DFT results

Cd4Se2STe (space group Cm) / GGA-PBEsol / ΔH_mix relative to Cd4Se3Te (Cm) and Cd4S3Te (Cm): 3.442 meV atom⁻¹